DFT results

Q: What does r²SCAN+rVV10 give for W3TeSe5 (Cmc21)?
A: The ΔE_f is -0.51 eV/atom.

Q: What does r²SCAN give for LaMgPd (P-62m)?
A: The K_0 is 63 GPa.

Q: What does DFT-LDA give for the (001) face of Mg3Cu2 (C2/m)?
A: The work function φ is 3.66 eV.

Q: What does r²SCAN give for TcSn16Ge8Si7 (P-4)?
A: The maximum local magnetic moment is 1.13 μ_B and the magnetic polarization J is 0.00 T.

Task: estimate the r²SCAN result for the (11-1) face of alpha-silver orthovanadate.
Answer: ionization potential 5.75 eV

Q: What does r²SCAN+rVV10 give for the (320) face of ordered BeTe0.5Se0.5 (Pca21)?
A: The ionization potential is 5.94 eV.

Q: What does r²SCAN+rVV10 give for KF (potassium fluoride) (P63/mmc)?
A: The ΔE_f is -2.95 eV/atom.
In the lab, KF (Fm-3m) shows a formation enthalpy of -134 kcal/mol (293 K).

Q: What does r²SCAN give for Cs6K2BaTi2O9 (P-1)?
A: The ΔE_f is -2.24 eV/atom.

Task: estimate the r²SCAN result for Sr4Bi2Se (Pbam).
Answer: ΔE_f -1.39 eV/atom

Task: estimate the r²SCAN result for YScN2 (Fd-3m).
Answer: net magnetization 0.00 Bohr magnetons per atom

Task: estimate the r²SCAN result for Mg3Ni2 (P42/mnm).
Answer: ΔE_f -0.06 eV/atom

Task: estimate the r²SCAN result for ZrNbGe (P4/nmm).
Answer: net magnetization 0.00 Bohr magnetons per atom